Ti2TaS5Se (P3m1), at 1.5 GPa; r2SCAN+rVV10; average DOS within approximately ±0.2 eV of the Fermi level: 0.310 states/eV per atom
CaMg2P2 (P-3m1); PET-OMat-S (machine-learned potential); cell volume per atom: 22 A^3/atom
NaAlSe2S (Cm); r2SCAN; cell volume per atom: 24 A^3/atom
Sr2PbO4 (Cmce); PBEsol (remark: doubtful); directionally averaged hole effective mass (harmonic mean): 0.753 m_0
Hf2Ir (I4/mcm); PET-MAD-S 1.6 (machine-learned potential); softest optical mode frequency at q = 0 (negative if unstable): 64.90 1/cm
NaInS2 (R-3m); PET-OMat-S (machine-learned potential); enthalpy of formation: -0.9 eV atom⁻¹
K6OTe2 (P-3m1); mBJ (remark: doubtful); directionally averaged hole effective mass (harmonic mean): 3.443 m_0
Co2NiAl (P4/mmm), -2% uniaxial strain along [110]; r2SCAN; cell volume per atom: 11 A^3/atom
Ti6Nb2VZn3 (Cmmm); r2SCAN+SOC; cell volume per atom: 16 A^3/atom
ordered Cs0.5K0.5MgSb0.25P0.75 (I4mm); LDA; directionally averaged hole effective mass (harmonic mean): 0.621 m_0; Hill-averaged shear modulus G_H: 15.32 GPa; E_Hill: 38.64 GPa; c11: 66.79 GPa; c12: 8.88 GPa
Ti3As4 (Pnma); HSE06; calculated band gap E_g: 0.0 eV
Nb3Ta2Mo (Amm2); r2SCAN; electrical resistivity at 300 K: 19 micro-ohm cm
Mg3BeSTe3 (R3m); HSE06; calculated minimum vertical band gap: 2.681 eV; directionally averaged hole effective mass (harmonic mean): 0.547 m_0; Hill-averaged shear modulus G_H: 19.46 GPa; E_Hill: 51.25 GPa; c11: 77.21 GPa; c12: 37.20 GPa
SrAg2P4 (I4/mmm); HSE06; average DOS within approximately ±0.2 eV of the Fermi level: 0.258 states/eV per atom
SrSiF6 (R-3); PBEsol; average high-frequency dielectric constant: 1.811; orientationally averaged refractive index in the long-wavelength limit: 1.346; birefringence (n_e − n_o): 0.000
TiAg2 (P4/nmm); PET-MAD-S 1.6 (machine-learned potential); B_0: 104 GPa
Ca2SnS3 (P-3m1); MACE-MPA-0 (machine-learned potential); B_0: 57 GPa
Ga5AlAs6 (P31m); PET-OMat-S+D3(BJ) (machine-learned potential); Tr(κ_L)/3 at room temperature: 25.17 W/m-K; lattice thermal conductivity perpendicular to the c axis at room temperature: 24.62 W/m-K; lattice contribution to the c-axis thermal conductivity at room temperature: 26.25 W/m-K; orientation-averaged phonon thermal conductivity at room temperature for isotopically pure material: 25.52 W/m-K
TiSi2C3 (P3m1); r2SCAN (remark: without LO-TO splitting); highest-frequency Γ mode without LO–TO splitting: 834 1/cm
Sc3Bi2Se (Immm); WC; average DOS within approximately ±0.2 eV of the Fermi level: 0.441 states/eV per atom
Fe2PtPd (P4/mmm), +1.6% biaxial strain in the (001) plane; HISS (remark: doubtful: it relaxed to a cell whose proportions differ from the given one's by over 8%; without LO-TO splitting); highest-frequency Γ mode without LO–TO splitting: 218 1/cm
GeSiO4 (I41md), -1% uniaxial strain along [110]; AM05; calculated band gap E_g: 3.0 eV
Mo3Ni (Pm-3n), on the lattice of Ta3Ni; r2SCAN; softest optical mode frequency at q = 0 (negative if unstable): 82.42 1/cm
Mg3AlGaSe6 (R3m), -1.5% uniaxial strain along [1-100]; r2SCAN+D3(BJ); mean transverse strain ε_trans: 0.492 %
Mg3Pd2CuGa3 (P-62m); PET-OMat-S (machine-learned potential); softest optical mode frequency at q = 0 (negative if unstable): 95.04 1/cm
ordered Al2STe0.5Se1.5 (P1); PBEsol; directionally averaged hole effective mass (harmonic mean): 1.075 m_0; Hill-averaged shear modulus G_H: 18.98 GPa; E_Hill: 46.73 GPa; maximum phonon frequency at Γ (simulation cell): 475.3 1/cm; enthalpy of mixing ΔH_mix from the Imm2 end members Al2SSe2 and Al2STe2: 9.209 meV per atom; Voigt-Reuss-Hill Poisson ratio ν_VRH: 0.231
InPbI2Br (Cm); r2SCAN; enthalpy of formation: -0.9 eV atom⁻¹
AlHI (Immm), on the lattice of InHI; PBEsol; average nearest-neighbor distance: 2.197 Å; mean bond length between the Al site and its 9 nearest neighbours: 3.288 Å
TlSnGaF6 (P3); PET-MAD-S 1.6 (machine-learned potential) (remark: without LO-TO splitting); highest-frequency Γ mode without LO–TO splitting: 542 1/cm
SrPtSeO6 (P312); r2SCAN+D3(BJ)-ATM; enthalpy of formation: -1.4 eV atom⁻¹
C2H2O4 (P21/c), at 4 GPa; QSGW; calculated minimum vertical band gap: 7.898 eV
BaVNiP2 (I-4m2), +1.6% biaxial strain in the (110) plane, other dimensions held; PBEsol+DMFT; maximum long-time d-shell magnetic moment in the paramagnetic phase: 0.793 μB; instantaneous d-shell moment (maximum over sites): 2.005 μB; quasiparticle mass enhancement: 1.737